{"formula": "adsorbed Re2 cluster on the basal plane of monolayer 1T-SnS2", "case": "lowest energy found, reactions with the surface allowed", "xc": "HSE06+D3(BJ)//r2SCAN+rVV10", "remark": "the same calculation in r2SCAN+rVV10 missed its lab check; it reacts with the surface, and a lower structure may well be missing", "energy released per atom on forming the adsorbed cluster from free gas-phase atoms (positive if exothermic) [eV]": 5.36}